a-Ga-Zn-O (cation ratio Ga:Zn = 1:1), Zn atom (bonded to 4 O; 2.82 Å from the defect) at an O vacancy holding two H (charge 0; as two H on metals; the missing O was bonded to 1 Ga and 2 Zn; nearest metals Ga at 1.8 Å, Zn at 2.0 Å, Zn at 2.1 Å, Zn at 2.8 Å and Zn at 3.7 Å)
functional: r²SCAN
remark: such values missed their lab check; a learned potential made the glass
quadrupole coupling C_Q of ⁶⁷Zn: 26.7 MHz
field-gradient asymmetry η: 0.63

a free-standing (001) film of 2 cation layers cut from antipolar orthorhombic (Pbca) ZrO2, indexed on a 10.1 × 5.3 × 5.1 Å cell, bare
functional: r2SCAN on r2SCAN+rVV10 geometries
remark: not checked against measurements; the film left that phase as it relaxed, and what it became depends on the search
excess energy per surface area (mean of both faces, relative to the crystal): 1.197 J/m²
energy relative to the bulk monoclinic (P21/c) phase: 1029.2 meV per cation

Si3N4 [P31c], α-Si3N4-type structure, in tension along [0001], other stresses relaxed
functional: GGA-PBEsol
true tensile stress (at 1% tensile strain): 3.78 GPa
true tensile stress (at 2.5% tensile strain): 9.25 GPa
true tensile stress (at 5% tensile strain): 17.8 GPa
true tensile stress (at 7.5% tensile strain): 25.6 GPa
true tensile stress (at 10% tensile strain): 32.7 GPa
true tensile stress (at 12.5% tensile strain): 39.0 GPa

the reaction OCCHCO* → CHCO* + CO* on Rh(100)
functional: rev-vdW-DF2
remark: this method missed its lab check
activation barrier from the adsorbed reactant: 0.23 eV

third transition state in the aqueous cleavage of the Si-Ge bond of SiH-Ge at a corner of a ten-atom cage cut from silicon and capped with H, as on a (111) face, with Si elsewhere (a cluster model of SiGe) by HF, 3 further explicit waters, etchant at 1 mol/L, associative path; at this point: H transfer
functional: ωB97M-V/SMD//B3LYP-D4
Si-Ge Wiberg bond order (bond to the leaving group): 0.05
intrinsic atomic orbital charge on the central Si: 0.71 e
intrinsic atomic orbital charge on the leaving Ge: -0.11 e

the aqueous cleavage of the Si-N bond of SiF3-N(SiH3)2 (a cluster model of silicon nitride) by F⁻, 4 further explicit waters, etchant at 1 mol/L, an alternative to the lowest path found, associative path
functional: ωB97M-V/C-PCM//B3LYP-D4
remark: this method missed its lab check; rough, as a constrained structure stands in for a saddle; ωB97M-V's Si-N barriers are far below those from measured etch rates
Gibbs energy barrier at 25 °C (largest rise from the reactants or any minimum reached first): 58.6 kJ/mol

Ga-site-doped GaN (P63mc, [Ca]/([Ca]+[Ga]) = 2.78%, N_Ca = 1.2×10²¹ cm⁻³), periodic neutral impurities, r2SCAN lattice of the undoped host, spin-orbit coupling neglected
functional: r²SCAN
remark: not checked against measurements; its carriers are neither clearly free nor bound; the valence band edge is ill-defined
shift on doping of the lowest level into which the valence band edge splits (minority spin): -0.110 eV
spectral weight of the lowest level into which the valence band edge splits (minority spin): 48 %
shift on doping of the second-lowest level into which the valence band edge splits (minority spin): 0.164 eV
spectral weight of the second-lowest level into which the valence band edge splits (minority spin): 48 %

α-cristobalite SiO₂(101) surface with 4.9 single silanol groups/nm², reaction O-H* + O-Mg(C5H5)* → (O)2Mg* + CpH (later ligand exchange; following O-H* + MgCp2 → O-Mg(C5H5)* + CpH; the grafted Mg is bonded to one O and one OH of the surface), 1.63 nm² surface cell
functional: r2SCAN+rVV10
remark: this method missed its lab check on barriers; a lower path may exist; may be largely strain
activation barrier: 0.29 eV
reverse barrier (from the adsorbed products): 0.40 eV
overall barrier (largest rise from any state to a later one, desorption included): 0.94 eV

adsorbate-free rutile-type SnO₂(110), ordered monolayer of the thiol C10H5F17S (R-SH → RS* + H*, R = 1H,1H,2H,2H-perfluorodecyl, H* on a surface anion), 1.86 molecules/nm², 2 per cell
functional: r2SCAN+rVV10 on rev-vdW-DF2 geometries
remark: not checked against measurements; sensitive to the slab's thickness
reaction energy per molecule (from the uncoated surface and the gas, negative if favourable): -3.03 eV

gaseous Fe(CO)3(py), name: tricarbonyl(pyridine)iron
functional: binary-encounter-Bethe (BEB) theory on Hartree-Fock orbitals with an ωB97M-V threshold
remark: not checked against measurements
peak total electron-impact ionization cross section: 21.8 Å²
electron energy at the peak of the ionization cross section: 90 eV

orthorhombic (Pca2_1) Hf₀.₅Zr₀.₅O₂(001) ferroelectric capacitor with Ta-terminated TaN(111) electrodes at zero bias, 8 cation planes thick, ordered alloy, rock-salt TaN strained to fit the film, abrupt single-domain model, polarization counted from cubic fluorite, with 1/2 H added for each outermost cation at its top interface, polarized toward the top interface, at the interface that the polarization points away from
functional: r2SCAN+rVV10
remark: not checked against measurements; an electrode reconstructed
areal density of contacts from the film's Hf to the electrode's Ta: 13.9 per nm²
shortest length of contacts from the film's Hf to the electrode's Ta: 2.94 Å
mean length of contacts from the film's Hf to the electrode's Ta: 3.53 Å

bilayer of WSiGeN4 (N-Ge-N-W-N-Si-N from the bottom) on WSi2N4 sliding from AbBcBbA BcCaCcB to AbBcBbA CaAbAaC stacking, site order bottom to top, uppercase = anion, coherently strained layers
functional: LDA
remark: not checked against measurements
peak interlayer shear stress (out of AbBcBbA BcCaCcB stacking): 543 MPa

aluminum [Fm-3m], N atom adsorption on the (111) surface, unreconstructed stepped (332) surface, 13.1 Å wide terraces, close-packed B steps with triangular microfacets, N adsorbed in fcc hollows at the terrace center every 8.5 Å parallel to the step, each bound to 3 terrace Al
functional: GGA-PBEsol
remark: converged only to about 0.04 eV
change in the work function from the clean surface's: 0.10 eV

Si-substituted wurtzite ZnO (cation-site fraction 2.08%) with compensating cation vacancies (cation-site fraction 2.08%), σ = 0, Zn₄₆SiO₄₈ SQS (one configuration), homogeneous P reversal, wurtzite → h-BN-like → inverted wurtzite
functional: HSE06 on r2SCAN+rVV10 geometries
computed band gap (at the transition state): 2.5 eV

B1 magnesia, Ti_Mg–B_Mg complex, charge 0, spin 3/2, about C1 symmetry, nucleus: Ti with 6 O at 2.08 to 2.26 Å, part of the defect and with the most spin
functional: r2SCAN on HSE06 geometries
remark: not checked against measurements; a state with opposed spins is lower; the ground state is unsure
quadrupole coupling eQVzz/h of ⁴⁷Ti: -22.6 MHz

pristine NiAl(110), ordered monolayer of the phosphonic acid C12H27O3P (R-PO(OH)2 → RPO3* + H2, R = dodecyl), 3.46 molecules/nm², 2 per cell
functional: r2SCAN+rVV10 on rev-vdW-DF2 geometries
remark: not checked against measurements
work function of the uncoated surface: 4.87 eV